{"formula": "rearranged form of amorphous HfO2 with F", "case": "recoil ejection of F from the surface, kick along the outward normal to the F atom, which has 2 F-Hf bonds to the surface and lies 1.66 Å below the highest atom, 1.19 nm² cell at 0 K, one trajectory after a recoil of 10.02 eV", "xc": "r2SCAN molecular dynamics", "remark": "a learned potential made the glass", "force pulling the F atom back toward the surface at 5.45 fs [eV/Å]": 3.63, "force pulling the F atom back toward the surface at 11.47 fs [eV/Å]": 4.25, "force pulling the F atom back toward the surface at 17.28 fs [eV/Å]": 3.30, "force pulling the F atom back toward the surface at 25.46 fs [eV/Å]": 2.06, "force pulling the F atom back toward the surface at 34.97 fs [eV/Å]": 1.24, "force pulling the F atom back toward the surface at 43.86 fs [eV/Å]": 0.82}
{"formula": "lone Pt adatom on stepped Ag(111) at the B step (triangular microfacet)", "xc": "r2SCAN+rVV10", "remark": "this method missed its lab check on metal adatoms; the adatom is metastable, as it's lower once it enters or rearranges the surface", "adatom binding energy at the foot of the step, relative to the free atom (negative if bound) [eV]": -5.116}
{"formula": "an adatom of Sn on free-standing monolayer 1T-HfS2", "xc": "r2SCAN+rVV10 + SOC", "remark": "a carrier spreads over the cell; such values missed their lab check", "ε(2+/+) − E_v [eV]": 0.92, "E_c − ε(2+/+) [eV]": 0.64, "(+2/+1) transition level referenced to vacuum [eV]": -5.72, "ε(+/0) − E_v [eV]": 1.29, "E_c − ε(+/0) [eV]": 0.27, "(+1/0) transition level referenced to vacuum [eV]": -5.35}
{"formula": "glassy ZrF4", "case": "reaction Zr* + 4 F* + 4 H2(g) → Zr vacancy + ZrH4(g) + 4 HF(g) at a top Zr atom (originally bonded to 6 F), surface area of 1.39 nm² per cell", "xc": "r2SCAN+rVV10", "remark": "this method missed its lab check on which materials etch; one site of one small amorphous model", "overall reaction energy, normalised to the number of atoms removed [eV]": 12.66}
{"formula": "α-Al2O3", "sg": "R-3c", "case": "interstitial Ta, charge -1, spin 1, about C1 symmetry, nucleus: O with 3 Al at 1.86 to 1.94 Å and 1 Ta at 2.14 Å, 2.14 Å from the atom with the most spin", "xc": "DD-PBE0 on HSE06 geometries", "remark": "this charge is never the stable one; the ground state is unsure", "a_iso(¹⁷O) [MHz]": -2.49, "¹⁷O dipolar hyperfine coupling T (A∥ = a_iso + 2T) [MHz]": 3.09, "¹⁷O quadrupole coupling constant [MHz]": -1.31, "local spin population from Voronoi analysis [electrons]": 0.093}
{"formula": "amorphous In-Zn oxide (In:Zn = 5:1)", "case": "O atom (bonded to 3 In and 1 Zn at 2.01 to 2.50 Å), defect-free, quenched sample 7", "xc": "r2SCAN with semicore states", "remark": "such values missed their lab check; a learned potential made the glass", "oxygen-17 quadrupolar coupling C_Q [MHz]": 2.81}
{"formula": "elementary step CF3C(O)CO* + * → CC(CF3)O* + O* on Ir(100)", "xc": "harmonic transition-state theory on r2SCAN+rVV10//rev-vdW-DF2", "remark": "the same calculation in rev-vdW-DF2 missed its lab check on barriers", "log10 of the rate constant of the forward reaction in s⁻¹ at 200 °C": 2.8, "log10 of the rate constant of the forward reaction in s⁻¹ at 300 °C": 4.5, "log10 of the rate constant of the forward reaction in s⁻¹ at 400 °C": 5.7, "log10(k_rev/s⁻¹) at 300 °C, per site at unit coverages": 3.9}
{"formula": "aqueous-phase TS2 for Si-N bond dissociation of the silicon nitride cluster Si(NH2)F2-N(SiH3)2 by H3PO4 accompanied by H3O⁺", "case": "3 further explicit waters, etchant at 1 mol/L, its parts already together, associative path; at this point: Si-O forms", "xc": "B3LYP-D4/C-PCM", "Si–N(leaving group) distance [angstrom]": 1.728, "absolute value of the imaginary frequency [cm^-1]": 51, "forming Si–O bond distance [angstrom]": 2.891, "∠(forming bond, bond to LG) [deg]": 179}
{"formula": "dissociation of adsorbed Si3H8 into adsorbed SiH3SiH2 and SiH3 on the Si-terminated (111) surface of C54 TiSi2 carrying 3.7 N(CH3)2 per nm²", "case": "in-plane cell area 1.36 nm²", "xc": "r2SCAN+rVV10//rev-vdW-DF2", "remark": "the same calculation in rev-vdW-DF2 missed its lab check on clean surfaces' barriers; the layer rearranges into a higher form than its reference, and a lower one may exist; a lower path, on which other bonds change too, may exist; any barrier to entering the layer is left out", "apparent activation barrier, referenced to the gas-phase reactant [eV]": 0.99}
{"formula": "a-InGaO (In:Ga = 1:2)", "case": "O atom (bonded to 1 In and 2 Ga; 3.33 Å from the defect) at an O vacancy (charge 0; the missing O was bonded to 1 In and 3 Ga; nearest metals Ga at 1.6 Å, Ga at 1.7 Å, Ga at 2.3 Å, In at 2.7 Å and Ga at 3.2 Å)", "xc": "LAK on r2SCAN geometries", "remark": "such values missed their lab check; a learned potential made the glass", "oxygen-17 quadrupolar coupling C_Q [MHz]": 4.59}
{"formula": "gaseous C6F5", "case": "name: pentafluorophenyl radical", "xc": "G0W0@ωB97X-D3(BJ)//ωB97X-D3(BJ)", "remark": "not checked against measurements", "IE of occupied level 7, numbered from the top with degenerate levels merged [eV]": 15.4, "IE of occupied level 8, numbered from the top with degenerate levels merged [eV]": 15.6, "IE of occupied level 9, numbered from the top with degenerate levels merged [eV]": 16.3, "IE of occupied level 10, numbered from the top with degenerate levels merged [eV]": 16.9, "IE of occupied level 11, numbered from the top with degenerate levels merged [eV]": 17.5, "IE of occupied level 12, numbered from the top with degenerate levels merged [eV]": 18.2}
{"formula": "diamond-cubic germanium", "sg": "Fd-3m, no. 227", "case": "substitutional carbon impurity adjacent to a substitutional phosphorus impurity (C_Ge–P_Ge), total magnetization (μB): 0 for q = +1, 1 for q = 0", "xc": "hybrid DFT (HSE06)", "remark": "a lower electronic state was found; the pair isn't bound at some charges; one vibration describes it poorly; from an extrapolated curve; such values missed their lab check", "dimensionless Huang–Rhys coupling constant S for the defect relaxing in charge state 0 from its charge +1 geometry": 40}